DFT results

Crystal	Symmetry	Case	Functional	Remark	Result	experimental value
Ti2MoPt	Fm-3m	-	DFT (LDA)	-	ΔEf -0.67 eV atom⁻¹	-
ordered In₀.₅Al₀.₅As₀.₇₅Sb₀.₂₅	#8	-	SevenNet-l3i5 (machine-learned potential)	-	ΔEf -0.30 eV atom⁻¹	-
P2Te2SeS	P-1	-	EV93	-	harmonic mean of the directional hole effective masses 0.259 m0	-
Ba2Cu2STeSe	Cm	+2% biaxial strain in the (001) plane	DFT-r2SCAN	without LO-TO splitting	highest Γ-point phonon frequency 248 cm^-1	-
AlGaIn₄N₆	#156	-	optB88-vdW	-	ΔEf -0.44 eV atom⁻¹	-
WGaCN	#156	in the AlWCN lattice	DFT (LDA)	-	density of electronic states g(E) within roughly 0.2 eV on either side of the Fermi level 0.228 states/eV per atom; average Fermi velocity 4.566 10⁵ m/s	-
titanium arsenide	#129	-	DFT-PBEsol	-	mean atomic volume 16.5 Å³/atom	-
RbNa4AuP2	R-3m	-	HSE03	-	calculated Eg (direct) 1.220 eV; harmonic mean of the directional hole effective masses 0.580 m0; polycrystalline shear modulus in the Voigt-Reuss-Hill approximation 11.48 GPa; isotropic Young's modulus in the Voigt–Reuss–Hill (VRH) scheme 29.16 GPa; elastic tensor component C11 53.12 GPa; elastic tensor component C12 21.81 GPa	-
Ni₂PtY₃	#123	-	DFT-HSE06	-	lowest ω_opt(Γ) (< 0 if imaginary) 52.36 cm^-1	-
SnCuY₃S₇	#173	(0001)-plane biaxial strain: +1%	HSE12s	-	calculated VBM–CBM gap 2.74 eV	-
Ge₂Sn₃Si₂C	#38	-	DFT-HSE06	-	calculated VBM–CBM gap 0.00 eV	-
SnInCu₆	#187	-	DFT-r2SCAN	-	resistivity ρ at 300 K 7.0 uOhm cm	-
In3P2	R-3m	-	DFT-HSE06	-	density of electronic states g(E) within roughly 0.2 eV on either side of the Fermi level 0.189 states/eV per atom	-
BaSrCdAs2	Cmc21	-	DFT-PBEsol	-	harmonic mean of the directional hole effective masses 0.234 m0; polycrystalline shear modulus in the Voigt-Reuss-Hill approximation 25.36 GPa; isotropic Young's modulus in the Voigt–Reuss–Hill (VRH) scheme 63.24 GPa; ν_VRH 0.247; longitudinal sound speed in the polycrystalline material 3.704 km s⁻¹	-
MgSrO₄	#5	-	r2SCAN+D3(BJ)-ATM	-	mean atomic volume 12.1 Å³/atom	-
Al₃Nb₅	#65	-	optB88-vdW	-	density of electronic states g(E) within roughly 0.2 eV on either side of the Fermi level 0.642 states/eV per atom	-
TiHfGe	#46	-	TM	-	ΔEf -0.72 eV atom⁻¹	-
Bi₂AuHgAs₂	#6	-	PET-OMat-S (machine-learned potential)	doubtful: this method may have relaxed the cell to another structure than the given one	lowest ω_opt(Γ) (< 0 if imaginary) 27.43 cm^-1	-
TlAsTe₂	#160	-	DFT-HSE06	-	calculated VBM–CBM gap 0.37 eV	TlAsTe2 (amorphous): optical gap 0.62 eV (300 K)
PbB2ZrS3O3	P1	-	DFT-r2SCAN	-	a 5.598 Å; lattice parameter b 5.629 Å; cell parameter along the c axis 7.017 Å; calculated density 4.451 g/cm3; average nearest-neighbor distance ⟨dNN⟩ 1.707 Å	-
Rh₂MgO₆	#162	-	MS1	-	density of electronic states g(E) within roughly 0.2 eV on either side of the Fermi level 0.830 states/eV per atom	-
ordered SrCuSi₀.₅Ge₀.₅	#187	-	DFT-r2SCAN	-	mean atomic volume 23.0 Å³/atom	-
Pd₄Se	#114	(001) biaxial strain, ε∥ = -3%, ε⊥ = 0	PET-OMat-S (machine-learned potential)	without LO-TO splitting	highest Γ-point phonon frequency 248 cm^-1	-
ZnCaO₂	#166	in the SrZnO₂ lattice	vdW-DF3-opt1	-	calculated VBM–CBM gap 2.14 eV	-
AlLa₃	#221	-	DFT-r2SCAN	-	bulk modulus 39 GPa	-
HfNbSn2S4Se4	P-1	-	r2SCAN+D3(BJ)	-	Nb–neighbour distance averaged over the 6 closest atoms 2.565 Å	-
WVS3Se	P3m1	+1.5% biaxial strain in the (0001) plane, other dimensions held	MS2	-	magnetic moment per atom 0.17 μB/atom	-
Rh₂OsNb	#12	-	optPBE-vdW	-	density of electronic states g(E) within roughly 0.4 eV on either side of the Fermi level 0.756 states/eV per atom	-
Ca2Al2Se5	Ima2	-	DFT (LDA)	-	CBM effective mass 0.44 m0	-
VNbB₈	#12	-	DFT-HSE06	-	lowest ω_opt(Γ) (< 0 if imaginary) 234.7 cm^-1	-
CuPd₂	#139	-	DFT-HSE06	-	calculated VBM–CBM gap 0.00 eV	-
TlMgRbF₄	#107	-	rSCAN	doubtful: it includes the strain energy of another functional's geometry	ΔEf -3.05 eV atom⁻¹	-